[DFT (r2SCAN)] amorphous In-Zn oxide (In:Zn = 1:2), O atom (bonded to 2 In and 2 Zn; 3.36 Å from the defect) (the lower in shift of 2 such) at an O vacancy (charge +2; the missing O was bonded to 2 In and 2 Zn; nearest metals Zn at 2.3 Å, Zn at 2.3 Å, In at 2.7 Å, In at 3.0 Å and Zn at 3.0 Å) (remark: not checked against measurements; a learned potential made the glass; without the cell's charged background, about 0.2 eV higher per unit of positive charge; with the core hole its sign may differ): O 1s XPS binding energy shift (initial-state approximation) referenced to the mean of all O sites in the defect-free film = -0.12 eV, initial-state O 1s core-level shift (CLS) from the same atom's binding energy in the pristine structure = 0.02 eV
[DFT (r2SCAN)] amorphous ternary oxide containing gallium and zinc in a mole ratio of 1 to 5, O atom (neighbours Zn at 1.92 Å (which has 4 O), Zn at 1.96 Å (4 O), Zn at 2.04 Å (5 O), Zn at 2.07 Å (4 O)), defect-free, melt-quenched sample 3 (remark: not checked against measurements; a learned potential made the glass): O 1s XPS binding energy shift (initial-state approximation) referenced to the mean of all O sites in the defect-free film = -0.01 eV
[DFT (r2SCAN)] amorphous In-Ga-Zn oxide (In:Ga:Zn = 1:3:2), O atom (bonded to 2 Ga and 1 Zn; to 3 Ga and 1 Zn without the defect; 2.89 Å from the defect) at interstitial H (charge +1; as a hydroxyl; nearest metals Zn at 2.2 Å, Zn at 2.4 Å, In at 2.6 Å, Zn at 2.6 Å and Ga at 2.9 Å) (remark: not checked against measurements; a learned potential made the glass; without the cell's charged background, about 0.2 eV higher per unit of positive charge; with the core hole its sign may differ): O 1s XPS binding energy shift (initial-state approximation) referenced to the mean of all O sites in the defect-free film = -0.01 eV, initial-state O 1s core-level shift (CLS) from the same atom's binding energy in the pristine structure = 0.22 eV
[DFT (r2SCAN)] amorphous 3:1:1 indium-gallium-zinc oxide, O atom (bonded to 2 In and 1 Ga; 3.60 Å from the defect) at an O vacancy holding one H (charge +1; as H on metal; the missing O was bonded to 2 In and 2 Zn; nearest metals Zn at 1.7 Å, Zn at 1.8 Å, In at 2.5 Å, In at 2.7 Å and Zn at 3.6 Å) (remark: not checked against measurements; a learned potential made the glass; without the cell's charged background, about 0.2 eV higher per unit of positive charge; with the core hole its sign may differ): O 1s XPS binding energy shift (initial-state approximation) referenced to the mean of all O sites in the defect-free film = 0.39 eV, initial-state O 1s core-level shift (CLS) from the same atom's binding energy in the pristine structure = 0.01 eV